Computed values

* rhombohedral Y3AlTe6 (R-3, #148), external pressure of 1 GPa: LC-ωPBE calculated smallest direct gap 6.178 eV
* tetragonal SnCl2F (I4/mmm, #139), fixed PbCl2F cell: B1WC calculated smallest direct gap 3.135 eV